r2SCAN+rVV10 predicts that the reaction Ru(acac)2(CO)2 → Ru(acac)2(CO)* + CO (Ru(acac)2(CO)2 = bis(acetylacetonato)dicarbonylruthenium) at a full inhibitor layer of acetic acid (bound by AcOH + OH* → C2H3O2* + H2O; 3.4 per nm²), less one molecule per cell, on amorphous SiO2 with 4.1 OH/nm² (A = 1.45 nm² per cell) (remark: one patch of a glass that a learned potential made; the slab has a lower form) has a d(Ru–O) of the reacting pair at the TS of 3.02 Å and a d(Ru–C) of the reacting pair at the TS of 3.00 Å.
RPBE//r2SCAN+rVV10 predicts that the reaction Ga* + 3 F* + HI(g) → Ga vacancy + GaF2I(g) + HF(g) at a top Ga atom (originally bonded to 5 F) on GaF3(01-12) slab at its fivefold-coordinated site (surface area of 2.01 nm² per cell) (remark: r2SCAN+rVV10 missed its lab check on which materials etch) has an energy of the overall reaction per atom removed of 1.64 eV.